Relaxed structures from a DFT study of Si on W's site at the 1/2⟨111⟩ edge dislocation in W (Im-3m)

They can include metastable forms and reference structures, such as a clean host or a free molecule. Learned potentials proposed many of the starting structures, and made any amorphous part.

The defect in the dipole's cell (SiW608), relaxed in PBEsol with the first 428 atoms held:
609
Lattice="39.8148 0 0 0.4843 31.2347 -2.5757 0 0 7.7272" pbc="T T T"
W 0.711 15.689 -1.291
W 3.355 15.82 -1.294
W 6.01 15.929 -1.294
W 14.012 15.882 -1.284
W 8.679 15.984 -1.291
W 11.351 15.967 -1.287
W 27.293 19.743 -1.307
W 29.903 19.706 -1.28
W 32.508 19.807 -1.268
W 24.691 19.888 -1.308
W 22.074 20.048 -1.298
W 35.114 19.969 -1.275
W 37.748 20.111 -1.284
W 0.592 20.234 -1.29
W 19.429 20.182 -1.291
W 3.272 20.339 -1.292
W 16.762 20.297 -1.286
W 5.967 20.417 -1.292
W 11.377 20.444 -1.288
W 14.076 20.389 -1.286
W 8.672 20.455 -1.29
W 28.317 24.322 -1.302
W 25.301 24.433 -1.316
W 34.634 24.493 -1.264
W 22.467 24.559 -1.307
W 37.432 24.606 -1.277
W 0.388 24.712 -1.285
W 19.688 24.675 -1.297
W 3.152 24.807 -1.289
W 16.925 24.777 -1.291
W 5.909 24.88 -1.291
W 8.663 24.918 -1.29
W 11.415 24.911 -1.289
W 14.168 24.861 -1.289
W 28.538 28.661 -1.29
W 31.413 28.692 -1.287
W 25.661 28.755 -1.287
W 34.294 28.822 -1.287
W 22.781 28.905 -1.29
W 19.92 29.047 -1.291
W 37.164 28.962 -1.287
W 40.011 29.091 -1.287
W 3.028 29.21 -1.289
W 17.08 29.177 -1.29
W 5.849 29.31 -1.29
W 14.257 29.289 -1.29
W 8.653 29.368 -1.291
W 11.45 29.361 -1.29
W 31.744 24.36 -1.244
W 5.374 9.097 -0.057
W 7.901 9.272 -0.063
W 26.541 22.045 -0.076
W 0.574 0.068 -0.001
W 17.627 0.074 -0.002
W 3.426 0.197 -0.001
W 14.772 0.211 -0.003
W 6.273 0.311 -0.003
W 11.928 0.324 0
W 9.102 0.365 -0.002
W 34.573 4.195 0
W 37.372 4.295 -0.003
W 0.37 4.408 -0.006
W 3.21 4.536 -0.01
W 6.105 4.687 -0.01
W 12.079 4.715 -0.001
W 9.093 4.819 0
W 37.193 8.722 -0.002
W 39.901 8.827 -0.008
W 2.76 8.949 -0.023
W 10.375 9.293 0.041
W 37.052 13.234 0.002
W 39.701 13.363 0
W 2.523 13.502 -0.004
W 5.157 13.643 -0.005
W 7.801 13.742 -0.004
W 13.098 13.666 0.002
W 10.452 13.753 0
W 31.679 17.526 0.002
W 34.318 17.644 0.003
W 36.952 17.787 0.001
W 18.472 17.949 0.001
W 39.592 17.923 -0.003
W 2.43 18.047 -0.005
W 5.097 18.148 -0.005
W 15.82 18.071 0.002
W 7.779 18.21 -0.003
W 10.468 18.217 0
W 13.151 18.166 0.002
W 29.042 21.943 -0.008
W 23.981 22.227 -0.038
W 34.084 22.199 0.041
W 36.724 22.337 0.015
W 21.334 22.366 -0.014
W 18.644 22.481 -0.005
W 39.41 22.452 0.003
W 2.308 22.552 -0.002
W 5.031 22.632 -0.004
W 15.933 22.578 -0.001
W 7.758 22.681 -0.003
W 10.486 22.687 -0.001
W 13.212 22.651 0
W 27.516 26.477 0.012
W 30.499 26.459 -0.01
W 24.566 26.638 -0.007
W 33.462 26.607 0.008
W 21.699 26.785 -0.009
W 36.336 26.751 0.008
W 18.875 26.91 -0.005
W 39.164 26.873 0.003
W 2.158 26.983 0
W 16.072 27.02 -0.002
W 4.952 27.076 -0.002
W 7.733 27.134 -0.003
W 10.508 27.145 -0.002
W 13.285 27.104 -0.001
W 33.269 30.965 0
W 36.119 31.087 -0.002
W 38.972 31.217 -0.001
W 12.895 9.13 0.063
W 31.534 22.019 0.076
W 7.845 6.914 1.249
W 33.685 1.962 1.288
W 36.509 2.071 1.286
W 39.346 2.193 1.285
W 2.385 2.325 1.284
W 13.895 2.44 1.286
W 5.261 2.468 1.286
W 8.141 2.579 1.282
W 11.014 2.568 1.288
W 36.365 6.465 1.286
W 39.13 6.564 1.281
W 2.091 6.674 1.271
W 4.908 6.789 1.259
W 11.331 6.902 1.325
W 36.219 10.936 1.29
W 38.894 11.047 1.287
W 1.731 11.175 1.279
W 4.355 11.326 1.27
W 6.958 11.479 1.267
W 9.565 11.543 1.288
W 12.173 11.461 1.306
W 33.473 15.345 1.292
W 36.124 15.464 1.291
W 38.766 15.598 1.287
W 1.592 15.734 1.284
W 14.896 15.844 1.292
W 4.239 15.86 1.281
W 12.24 15.945 1.29
W 6.899 15.955 1.283
W 9.57 15.986 1.287
W 28.16 19.714 1.275
W 30.771 19.728 1.302
W 25.556 19.831 1.266
W 33.374 19.86 1.307
W 22.949 19.998 1.275
W 35.988 20.02 1.298
W 20.313 20.139 1.283
W 38.631 20.154 1.289
W 1.483 20.271 1.284
W 17.653 20.261 1.288
W 4.169 20.369 1.283
W 6.868 20.435 1.285
W 12.278 20.431 1.289
W 14.973 20.361 1.29
W 9.574 20.457 1.287
W 29.625 24.324 1.299
W 26.275 24.381 1.25
W 32.724 24.407 1.321
W 23.402 24.52 1.266
W 35.573 24.531 1.308
W 20.612 24.637 1.277
W 38.357 24.643 1.295
W 1.309 24.746 1.289
W 17.845 24.745 1.283
W 4.072 24.835 1.286
W 15.086 24.836 1.286
W 6.828 24.898 1.285
W 9.58 24.921 1.286
W 12.332 24.899 1.287
W 26.622 28.713 1.289
W 29.496 28.659 1.29
W 32.372 28.73 1.287
W 23.739 28.855 1.287
W 35.253 28.87 1.289
W 20.871 29.001 1.285
W 38.115 29.006 1.289
W 1.141 29.131 1.288
W 18.025 29.135 1.285
W 3.97 29.246 1.286
W 6.786 29.336 1.285
W 12.383 29.343 1.285
W 15.196 29.255 1.286
W 9.586 29.374 1.285
W 3.644 8.994 2.544
W 6.228 9.16 2.504
W 8.746 9.3 2.54
W 27.375 21.99 2.507
W 24.843 22.174 2.525
W 1.525 0.112 2.575
W 4.377 0.238 2.574
W 15.724 0.166 2.573
W 7.218 0.338 2.571
W 12.874 0.291 2.574
W 10.042 0.362 2.574
W 35.505 4.226 2.575
W 38.308 4.331 2.572
W 1.313 4.449 2.568
W 4.167 4.583 2.566
W 7.089 4.737 2.574
W 13.058 4.661 2.581
W 10.076 4.81 2.566
W 38.098 8.755 2.572
W 0.982 8.865 2.564
W 11.222 9.255 2.642
W 35.28 13.158 2.579
W 37.936 13.276 2.577
W 0.766 13.408 2.574
W 3.401 13.55 2.571
W 13.976 13.623 2.578
W 6.037 13.683 2.571
W 11.336 13.732 2.577
W 8.685 13.758 2.573
W 32.56 17.559 2.578
W 35.196 17.692 2.578
W 37.831 17.834 2.575
W 0.66 17.966 2.572
W 16.705 18.033 2.577
W 3.317 18.084 2.57
W 14.043 18.138 2.578
W 5.99 18.174 2.571
W 8.675 18.219 2.573
W 11.364 18.205 2.576
W 29.852 21.943 2.608
W 32.369 22.081 2.645
W 34.953 22.248 2.605
W 22.222 22.323 2.556
W 19.544 22.444 2.569
W 37.614 22.377 2.585
W 0.498 22.487 2.577
W 16.838 22.548 2.574
W 3.215 22.581 2.572
W 14.12 22.63 2.576
W 5.939 22.653 2.572
W 8.667 22.688 2.573
W 11.395 22.68 2.575
W 28.518 26.434 2.583
W 31.505 26.505 2.575
W 25.536 26.583 2.568
W 22.649 26.739 2.566
W 34.427 26.659 2.583
W 37.282 26.793 2.581
W 19.814 26.871 2.57
W 40.102 26.911 2.577
W 3.09 27.016 2.574
W 17.005 26.986 2.572
W 5.88 27.1 2.573
W 8.658 27.144 2.573
W 11.433 27.137 2.574
W 14.212 27.08 2.574
W 31.377 30.904 2.578
W 34.218 31.004 2.575
W 37.07 31.13 2.574
W 3.022 6.712 3.841
W 5.87 6.835 3.829
W 5.223 11.382 3.842
W 7.826 11.514 3.846
W 26.424 19.783 3.842
W 23.821 19.945 3.847
W 27.263 24.342 3.824
W 24.346 24.479 3.839
W 21.538 24.598 3.849
W 34.625 1.996 3.863
W 37.454 2.111 3.861
W 0.48 2.236 3.86
W 3.342 2.372 3.86
W 14.856 2.39 3.862
W 6.223 2.512 3.862
W 11.973 2.532 3.86
W 9.099 2.584 3.859
W 37.286 6.497 3.86
W 0.238 6.599 3.854
W 8.96 6.919 3.85
W 12.319 6.864 3.899
W 37.113 10.971 3.865
W 39.78 11.088 3.86
W 2.609 11.222 3.852
W 13.041 11.413 3.883
W 10.437 11.53 3.874
W 34.358 15.382 3.868
W 37.005 15.508 3.865
W 39.646 15.643 3.862
W 2.473 15.778 3.858
W 15.778 15.802 3.867
W 5.124 15.897 3.857
W 13.127 15.916 3.867
W 7.788 15.974 3.86
W 10.46 15.981 3.864
W 29.031 19.7 3.86
W 31.639 19.763 3.882
W 34.242 19.916 3.879
W 21.195 20.095 3.856
W 36.866 20.067 3.87
W 18.542 20.222 3.863
W 39.518 20.195 3.863
W 2.377 20.306 3.859
W 15.868 20.331 3.865
W 5.068 20.395 3.859
W 7.77 20.447 3.861
W 13.178 20.412 3.865
W 10.476 20.453 3.863
W 30.748 24.329 3.899
W 33.686 24.453 3.89
W 36.505 24.568 3.879
W 18.767 24.71 3.857
W 39.28 24.678 3.868
W 2.231 24.778 3.863
W 16.005 24.808 3.861
W 4.99 24.859 3.861
W 7.746 24.911 3.861
W 10.498 24.919 3.862
W 13.25 24.882 3.862
W 27.58 28.676 3.862
W 30.454 28.664 3.868
W 24.7 28.804 3.863
W 33.333 28.774 3.864
W 36.209 28.917 3.865
W 21.824 28.954 3.861
W 39.063 29.049 3.864
W 18.971 29.092 3.86
W 2.086 29.171 3.863
W 16.137 29.217 3.861
W 4.91 29.28 3.861
W 13.319 29.319 3.861
W 7.72 29.356 3.861
W 10.518 29.371 3.861
W 16.676 0.12 5.149
W 5.325 0.277 5.149
W 13.822 0.253 5.149
W 8.161 0.356 5.148
W 36.438 4.259 5.149
W 39.246 4.369 5.146
W 2.259 4.491 5.142
W 5.133 4.634 5.141
W 11.078 4.768 5.137
W 39.001 8.79 5.146
W 1.873 8.905 5.135
W 4.513 9.043 5.108
W 7.064 9.223 5.073
W 1.645 13.455 5.149
W 4.278 13.598 5.146
W 6.918 13.717 5.147
W 38.711 17.879 5.149
W 1.544 18.008 5.147
W 4.206 18.118 5.146
W 6.884 18.195 5.147
W 28.222 21.951 5.107
W 25.703 22.115 5.086
W 23.107 22.277 5.124
W 20.442 22.406 5.141
W 17.742 22.515 5.148
W 4.122 22.608 5.147
W 6.848 22.669 5.148
W 29.501 26.424 5.149
W 23.604 26.691 5.143
W 20.755 26.829 5.144
W 17.939 26.949 5.147
W 6.806 27.119 5.148
W 9.583 27.148 5.149
W 15.141 27.052 5.149
W 39.438 0.025 5.15
W 2.475 0.155 5.151
W 10.984 0.347 5.151
W 14.028 4.606 5.156
W 8.095 4.783 5.159
W 36.287 8.69 5.151
W 12.057 9.2 5.225
W 9.556 9.3 5.156
W 36.167 13.195 5.154
W 38.819 13.319 5.152
W 12.218 13.703 5.154
W 9.568 13.762 5.15
W 33.439 17.599 5.154
W 36.074 17.739 5.153
W 17.589 17.992 5.153
W 14.932 18.106 5.154
W 9.572 18.221 5.15
W 12.259 18.189 5.153
W 30.696 21.97 5.212
W 33.223 22.145 5.207
W 35.836 22.293 5.172
W 38.511 22.415 5.157
W 1.403 22.52 5.151
W 15.027 22.606 5.151
W 9.577 22.69 5.15
W 12.304 22.668 5.151
W 26.515 26.529 5.15
W 32.489 26.555 5.159
W 35.384 26.706 5.16
W 38.225 26.834 5.155
W 1.223 26.947 5.152
W 4.022 27.047 5.15
W 12.358 27.123 5.15
W 32.322 30.931 5.152
W 35.168 31.045 5.15
W 38.021 31.173 5.15
W 35.567 2.032 6.438
W 38.399 2.151 6.436
W 1.431 2.28 6.436
W 4.301 2.42 6.437
W 12.933 2.49 6.436
W 7.182 2.55 6.436
W 10.057 2.582 6.439
W 35.444 6.435 6.438
W 38.208 6.53 6.435
W 1.163 6.636 6.426
W 3.961 6.749 6.413
W 6.849 6.882 6.393
W 35.324 10.903 6.442
W 38.005 11.008 6.439
W 0.849 11.131 6.433
W 3.483 11.273 6.424
W 6.089 11.435 6.417
W 8.694 11.537 6.429
W 35.241 15.422 6.443
W 37.886 15.553 6.44
W 13.293 6.811 6.466
W 10.273 6.922 6.451
W 11.304 11.501 6.455
W 19.299 15.62 -1.288
W 16.66 15.758 -1.285
W 26.233 4.128 0.003
W 29.008 4.099 0
W 31.786 4.124 0.001
W 23.454 4.194 -0.002
W 20.669 4.304 0.004
W 17.843 4.416 0.005
W 14.993 4.554 0.007
W 23.568 8.639 -0.002
W 26.277 8.575 0.012
W 29.015 8.553 -0.003
W 31.742 8.573 0.004
W 34.473 8.634 0.001
W 20.866 8.729 -0.005
W 18.161 8.838 0.009
W 15.492 8.967 0.025
W 26.334 13.047 -0.002
W 29.02 13.018 -0.001
W 31.71 13.046 0.002
W 23.663 13.135 -0.008
W 34.389 13.124 0.003
W 21.014 13.242 -0.003
W 18.367 13.383 -0.001
W 15.733 13.527 0.003
W 26.379 17.538 -0.005
W 29.029 17.481 -0.001
W 23.743 17.667 -0.004
W 21.112 17.811 -0.002
W 27.61 30.897 -0.002
W 30.433 30.888 0.002
W 24.773 30.993 0.001
W 21.92 31.125 0.001
W 25.276 1.93 1.288
W 28.074 1.876 1.287
W 30.874 1.888 1.287
W 22.459 2.029 1.289
W 19.625 2.155 1.29
W 16.772 2.291 1.288
W 28.092 6.329 1.287
W 30.845 6.334 1.29
W 25.348 6.36 1.285
W 33.604 6.383 1.288
W 19.832 6.533 1.29
W 22.608 6.453 1.298
W 17.064 6.649 1.302
W 14.249 6.764 1.31
W 25.417 10.833 1.281
W 28.114 10.785 1.285
W 30.821 10.793 1.29
W 33.527 10.847 1.29
W 22.739 10.899 1.29
W 20.057 11.022 1.284
W 17.405 11.146 1.294
W 14.776 11.3 1.302
W 25.469 15.323 1.282
W 28.133 15.257 1.283
W 30.807 15.268 1.288
W 22.819 15.44 1.283
W 20.178 15.574 1.287
W 17.54 15.712 1.29
W 18.581 0.029 2.574
W 27.163 4.107 2.578
W 29.934 4.101 2.576
W 32.714 4.144 2.576
W 24.384 4.168 2.576
W 21.593 4.261 2.576
W 18.786 4.376 2.58
W 15.948 4.506 2.583
Si 24.479 8.612 2.576
W 27.201 8.563 2.577
W 29.918 8.555 2.578
W 32.656 8.59 2.577
W 21.759 8.697 2.573
W 35.379 8.661 2.577
W 19.062 8.799 2.579
W 16.376 8.921 2.594
W 13.756 9.071 2.624
W 27.231 13.036 2.574
W 29.918 13.021 2.576
W 24.553 13.101 2.57
W 32.605 13.067 2.578
W 21.891 13.212 2.57
W 19.246 13.336 2.574
W 16.609 13.478 2.577
W 27.26 17.509 2.571
W 29.911 17.483 2.576
W 24.62 17.619 2.571
W 21.989 17.764 2.574
W 19.354 17.903 2.576
W 28.552 30.883 2.577
W 25.72 30.953 2.575
W 22.872 31.079 2.578
W 20.016 31.216 2.575
W 26.211 1.902 3.864
W 29.009 1.871 3.863
W 31.808 1.907 3.864
W 23.4 1.994 3.865
W 20.574 2.113 3.866
W 17.726 2.244 3.865
W 29.014 6.322 3.866
W 31.764 6.347 3.863
W 23.511 6.408 3.868
W 26.25 6.359 3.856
W 34.524 6.407 3.864
W 20.758 6.504 3.868
W 17.99 6.609 3.872
W 15.194 6.724 3.884
W 26.302 10.795 3.851
W 29.018 10.786 3.865
W 31.723 10.805 3.864
W 23.622 10.885 3.862
W 34.426 10.874 3.867
W 20.948 10.979 3.861
W 18.288 11.102 3.865
W 15.649 11.245 3.875
W 26.356 15.296 3.858
W 29.026 15.254 3.86
W 31.697 15.287 3.866
W 23.701 15.396 3.858
W 21.06 15.526 3.862
W 18.419 15.667 3.865
W 22.679 8.666 5.137
W 28.119 13.017 5.148
W 25.446 13.075 5.149
W 22.779 13.165 5.144
W 20.128 13.291 5.148
W 28.143 17.489 5.149
W 25.498 17.577 5.146
W 22.866 17.714 5.148
W 26.666 30.921 5.149
W 25.312 4.142 5.155
W 28.078 4.107 5.151
W 30.86 4.109 5.153
W 22.529 4.231 5.151
W 33.642 4.168 5.151
W 19.726 4.337 5.155
W 16.899 4.46 5.158
W 25.386 8.592 5.151
W 28.099 8.556 5.157
W 30.832 8.562 5.152
W 33.563 8.61 5.154
W 19.957 8.763 5.157
W 17.268 8.877 5.161
W 14.617 9.016 5.189
W 30.814 13.031 5.153
W 33.498 13.093 5.154
W 17.488 13.429 5.151
W 14.855 13.576 5.154
W 30.796 17.499 5.153
W 20.232 17.86 5.151
W 29.494 30.877 5.152
W 23.823 31.034 5.153
W 20.969 31.171 5.151
W 27.145 1.884 6.439
W 29.94 1.877 6.439
W 32.746 1.933 6.439
W 24.338 1.962 6.44
W 21.515 2.068 6.442
W 18.678 2.199 6.442
W 15.815 2.34 6.439
W 27.181 6.333 6.439
W 29.929 6.326 6.44
W 24.429 6.388 6.441
W 32.684 6.363 6.441
W 21.673 6.468 6.442
W 18.912 6.571 6.446
W 27.217 10.797 6.436
W 29.921 10.786 6.439
W 32.626 10.824 6.441
W 21.835 10.947 6.436
W 24.52 10.851 6.435
W 19.17 11.06 6.44
W 16.525 11.194 6.447
W 27.246 15.275 6.434
W 29.916 15.256 6.439
W 32.585 15.313 6.443
W 24.584 15.354 6.433
W 21.937 15.484 6.436
W 16.131 6.686 6.456
W 13.908 11.356 6.457
